Formula	Symmetry	System	Functional	Remark	Weak-field ordinary Hall coefficient at 295 K with the magnetic field along the a axis [×10⁻¹⁰ m³/C]	Ordinary RH at 295 K (H ∥ b, low-field limit, negative if electron-like) [×10⁻¹⁰ m³/C]	low-field ordinary RH (295 K, H ∥ c) [×10⁻¹⁰ m³/C]	Direction-averaged ordinary low-field Hall coefficient RH at 295 K (negative for electrons) [×10⁻¹⁰ m³/C]
YNiAl₃	Pnma	DFT-r2SCAN optimised structure, b0 < a0 < c0	HSE06 + Boltzmann transport with a constant relaxation time	the same calculation in r2SCAN missed its lab check on Hall coefficients for a constant mean free path; a component's sign depends on the scattering that is assumed; so anisotropic that a polycrystal's value can lie far from the mean	4.21	4.76	1.11	3.36